First-principles data

Pd3PtSi4 (Pm)
functional: r2SCAN
bulk modulus: 169 GPa

SrAu3 (R-3m)
functional: PBEsol
density of states within about 0.2 eV of the Fermi level: 0.338 states/eV per atom
mean Fermi velocity: 8.099 10⁵ m/s

Ti2Mn2Ir2GaSi (P-4m2), Sn substituting for Si, 1 in 4
functional: r2SCAN
remark: doubtful: it includes the strain energy of another functional's geometry
substitution energy: 1.5 eV

Ti2GaC MAX phase (P6_3/mmc), Sn(Ga) defect, substituted fraction x = 1/8
functional: r2SCAN
substitution energy: -0.1 eV

In4GaNAs4 (I-4), (100) face, thickness t = 18.2 Å
functional: r2SCAN
computed smallest direct gap: 0.760 eV

USb2O6 (C2/m), free-standing 2D crystal, 1 ML
functional: HISS
ionization energy: 7.4 eV

bismuth cobaltite (Pnma), (001) face, thickness t = 10.6 Å
functional: HSE06
surface energy: 1.0 J/m2

CaLa2SnO6 (R-3), Ta(Sn) defect, substituted fraction x = 1/4
functional: AM05
net spin moment of the cell: 1 μB
largest spin moment on one atom: 0.435 μB

Zr2SbP (P6_3/mmc), (11-20) face, thickness t = 9.5 Å
functional: HSE06
computed band gap: 0.0 eV

Hf4TaMo3Ge4 (Pm)
functional: MACE-MPA-0 (machine-learned potential)
transverse speed of sound in a polycrystal: 2.789 km/s
elastic Debye temperature: 357.9 K

YSi2TaO8 (I-4m2)
functional: LDA
remark: doubtful: it includes the strain energy of another functional's geometry
formation energy: -3.3 eV/atom

Ag2CuSbS4 (I-42m)
functional: optPBE-vdW
remark: doubtful: the average over energy may be far from the value at the Fermi level itself, and can even change the other way
density of states within about 0.4 eV of the Fermi level: 0.218 states/eV per atom

Ga2PAs (Pm)
functional: r2SCAN
computed widest gap near the Fermi level: 1.473 eV
computed gap between filled and empty levels: 1.473 eV
experiment: GaP0.5As0.5 (alloy, F-43m): band gap = 2.05 eV

HfGe5N8 (R-3m), O(N) defect (next to 4 Ge), substituted fraction x = 1/16
functional: PBEsol
substitution energy: -1.5 eV

Al2PSb (R3m), (11-20) face, thickness t = 8.2 Å
functional: HSEsol
electron affinity: 4.1 eV

Li6Ce2BiAs3 (Cm)
functional: PBEsol
largest spin moment on one atom: 0.864 μB
energy of mixing from Li3CeAs2 and Li3CeBi2 in the P-3m1 structure: 21.56 meV/atom
density of states within about 0.4 eV of the Fermi level: 1.620 states/eV per atom
spin polarisation near the Fermi level: 71.21 %

Ni2As (Fm-3m), (111) face, thickness t = 12.5 Å
functional: LDA
computed band gap: 0.0 eV

Ni8SnAs2 (P-1), (100) face, thickness t = 8.2 Å
functional: vdW-DF3-opt1
work function: 4.9 eV

La2Nb2O5S2 (I4/mmm)
functional: r2SCAN
formation energy: -2.9 eV/atom

half-Heusler ThRhSb, (110) face, thickness t = 11.7 Å
functional: r2SCAN
surface energy: 1.2 J/m2

Hf4ZrC5 (I4/mmm), Hf(i)[0] defect, 50 atoms/cell
functional: PBEsol
density of states within about 0.4 eV of the Fermi level: 0.178 states/eV per atom

AlB2-type zirconium diboride, Fe(Zr) defect, substituted fraction x = 1/8
functional: HSE06
substitution energy: 3.9 eV

MnNi3Zn2 (P-3m1), (10-10) face, thickness t = 7.0 Å
functional: HSE06
density of states within about 0.2 eV of the Fermi level: 0.254 states/eV per atom
spin polarisation near the Fermi level: 6.02 %
largest spin moment on one atom: 4.224 μB

Al5GaN2As4 (Cm)
functional: r2SCAN
density: 4.034 g/cm³
mean distance to the nearest neighbour: 2.132 Å
lattice constant a: 19.36 Å
lattice constant b: 3.719 Å
lattice constant c: 6.449 Å
β of the conventional cell: 109.3 °